Calculated properties

NbTc2N2 (space group #166) by vdW-DF-cx → V/N 10.9 Å^3/atom
Tl2VO3 (space group P21/m) by r²SCAN+U, from the elastic constants → longitudinal sound velocity vl (polycrystalline average) 2.74 km/s, S-wave velocity VS of the polycrystalline aggregate 1.39 km/s, θD from the elastic constants Cij 168 K
CdPb (space group #109) by r2SCAN → ωp,mid/ωp,max (principal values) 1, flat-surface solar absorptance 23 %, visible light transmittance of a film 10 nm thick 19 %, plasmonic figure of merit −ε′/ε″ at 633 nm 0.87, optical reflectance for 633 nm light 75 %, 633 nm reflectivity contrast between light polarizations 8 points
BaSiC (space group #3) by HSE06 → calculated lowest direct bandgap 1.15 eV
LiCa3Al6O12 (space group #160) by r²SCAN, quasi-harmonic to first order → mean linear thermal expansion coefficient at 300 K from r2SCAN 3.8 ppm/K, average linear thermal expansion coefficient from 300 to 1000 K calculated with r2SCAN 5.8 ppm/K, Grüneisen γ (300 K, r²SCAN) 0.31, constant-volume thermal pressure coefficient at 300 K from the r2SCAN functional 0.53 MPa/K
Ba2OI2 (space group #72) by r²SCAN+rVV10 → crystal density 5.10 g/cm^3, decomposition energy ΔEd (compound minus competing phases) -40 meV per atom, atomisation energy per atom 4.55 eV per atom
CsSrAsSe4 (space group P21) by Boltzmann equation in r²SCAN+rVV10 → off-diagonal share of the phonon thermal conductivity at 300 K (r2SCAN including dispersion interactions) 25 %, ratio of maximum to minimum directional lattice thermal conductivity at 300 K from the Boltzmann transport equation with the r2SCAN functional 1.68, smallest principal value of the lattice thermal conductivity tensor at 300 K from the Boltzmann transport equation with r²SCAN 0.38 W/(m·K), mean phonon Γ/ω (r2SCAN+vdW, 300 K) 4.2 %, κl,avg (300 K, phonon BTE, r2SCAN) 0.49 W/(m·K)
Bi3Sb (space group R3m) by rev-vdW-DF2 → crystal density 8.93 g/cm^3, decomposition energy ΔEd (compound minus competing phases) 13 meV per atom, N(EF) 0.09 per eV per atom
NiAlBO4 (space group #62), (010) slab by r²SCAN+U → surface energy γ 1.43 J/m²
KVO3 (space group #57) by r²SCAN+U → net magnetic moment μ 0.00 μ_B/atom
Pt2GaGe3 (space group #115) by r2SCAN → V/N 17.9 Å^3/atom
SrAs2O6 (space group #162) by r2SCAN → ε∞ (r2SCAN) 3.26
SrSnBi2 (space group #123) by r2SCAN → net magnetic moment μ 0.00 μ_B/atom
Sc4NbV3Ir8Sb8 (space group #81) by r²SCAN with the gap of HSE06, with independent particles → extinction coefficient k of the film at 365 nm 2.45
Zn3Ru8Te19 (space group #31) by r²SCAN+rVV10 → static εr 20.7
NaAl3O6H2 (space group R-3m) by HSE06 → calculated lowest direct bandgap 7.42 eV